Computed values

* MgCoZn2 (I4/mmm): DFT-r2SCAN magnetic moment at the Co site 1.38 Bohr magnetons, magnetic moment at the Zn site -0.04 Bohr magnetons